First-principles data

According to r2SCAN+SOC, Sc4Bi4Te3Se (I4mm) (remark: doubtful: it includes the strain energy of another functional's geometry) has a ΔH$_f$ of -0.85 eV per atom.

At the WC level, tetragonal Be1 Na2 Se4 Si1 (I$\bar{4}$) (remark: doubtful: it includes the strain energy of another functional's geometry) shows a ΔH$_f$ of -0.82 eV per atom.

According to HSE06 hybrid DFT, tetragonal Cu4 Rh3 (I4/mmm) has a ΔH$_f$ of 0.04 eV per atom.

At the PET-OMat-S (machine-learned potential) level, tetragonal Ag1 Pr1 Sb2 (P4/nmm) shows a ΔH$_f$ of -0.69 eV per atom.

According to HSE06 hybrid DFT, tetragonal In1 Ir2 U2 (P4/mbm) (remark: doubtful: it includes the strain energy of another functional's geometry) has a ΔH$_f$ of -0.80 eV per atom.

At the rVV10 level, a 2D form of rhombohedral Cl6 Na2 Pd1 (R$\bar{3}$) (1 layer thick) shows a ΔH$_f$ of -1.17 eV per atom.

At the r2SCAN+D3(BJ) level, monoclinic As1 Cs2 Ga2 O1 P1 (Cm) (remark: doubtful: it includes the strain energy of another functional's geometry) shows a ΔH$_f$ of -1.00 eV per atom.

According to GGA-PBEsol, trigonal Au1 Pd1 Sb2 (P$\bar{3}$m1) has a ΔH$_f$ of -0.26 eV per atom.

According to vdW-DF3-opt1, tetragonal In2 Rh2 Zn1 (P4/mbm) (remark: doubtful: it includes the strain energy of another functional's geometry) has a ΔH$_f$ of -0.37 eV per atom.

At the BLYP level, tetragonal Ag1 Se5 Sn4 (I4/m) (remark: doubtful: it includes the strain energy of another functional's geometry) shows a ΔH$_f$ of -0.29 eV per atom.

At the rev-vdW-DF2 level, orthorhombic Ag1 Cu3 Mo2 Te8 (F222) shows a ΔH$_f$ of 0.01 eV per atom.

When Na2O2 (P-62m) is measured, the formation enthalpy is -510.9 kJ/mol (298 K). According to r2SCAN meta-GGA, hexagonal Na1 O1 (P6$_3$/mmc) has a ΔH$_f$ of -1.18 eV per atom.